Calculated properties

Compound	Space group	Functional	Result
ScAg6Al6	Immm	r2SCAN	V/N 17.0 Å^3/atom
K2MgBe2Se4	C2/m	r2SCAN	magnitude of the Mg quadrupole coupling constant 11.0 MHz; Mg NQR frequency ν_NQR (highest line) 3.29 MHz; principal component of the electric field gradient at the beryllium site -0.26 ×10²¹ V/m²; EFG asymmetry (Be) 0.14; magnitude of the Be quadrupole coupling constant 0.335 MHz; Be NQR frequency ν_NQR (highest line) 0.168 MHz
SrAuSbTe3	P21/m	r²SCAN+rVV10	elastic modulus c11 41.8 GPa; elastic modulus c12 26.3 GPa; elastic modulus c13 32.8 GPa; elastic modulus c22 78.4 GPa; elastic modulus c23 25.9 GPa; elastic modulus c33 57.7 GPa
Fe6Pd12Au	R-3	r2SCAN	avg. Bader vol. (Fe) 11.1 Å3; avg. Bader vol. (Pd) 15.8 Å3; avg. Bader vol. (Au) 17.2 Å3
Y2AgAu4Ga3	P-4m2	r2SCAN	Drude plasma energy ħΩ_p 5.45 eV; root-mean-square Fermi velocity 6.87 ×10⁵ m/s; ρλ 11.9 ×10⁻¹⁶ Ω m²; ωp,min 4.48 eV; ωp,max 5.87 eV; product of bulk resistivity and mean free path (ρ0λ) along the optimal axis 10.1 ×10⁻¹⁶ Ω m²
Sc3TaO7	C222_1	r²SCAN shifted to the HSE06 gap	na(589 nm) 2.14; refractive index at 589 nm for light polarized along b 2.16; nc(589 nm) 2.07
La2Pd2Al	Immm	r2SCAN	interband imaginary permittivity ε″ at 0.5 eV 51; interband imaginary permittivity ε″ at 0.75 eV 46; interband imaginary permittivity ε″ at 1 eV 36; interband imaginary permittivity ε″ at 1.25 eV 30; interband imaginary permittivity ε″ at 1.5 eV 25; interband imaginary permittivity ε″ at 2 eV 17
Sc4SnO	C2/c	r2SCAN	N_3d(EF) of Sc in states/(eV·Sc atom) 0.47; N_5s(EF) of Sn in states/(eV·Sn atom) 0.007; N_5p(EF) of Sn in states/(eV·Sn atom) 0.099; N_2p(EF) of O in states/(eV·O atom) 0.023
Re2O4Cl5	P1	r²SCAN+rVV10	effective DOS Nv (T = 300 K) 9.6e+20 cm^-3; valence-band separation Ev1 − Ev2 within the VBM spin channel 0.92 eV; magnitude of the VBM offset between spin channels 0.80 eV
PbMnO3	C2/c	r²SCAN+U	magnitude of the Mn spin magnetic moment with spin-orbit coupling 2.55 Bohr magnetons
Cr3MnB4	Pmm2	r2SCAN	N(EF) 0.48 per eV per atom
LiTaFeGe	F-43m	r2SCAN	energy separation ΔE to the next valence band 0.00 eV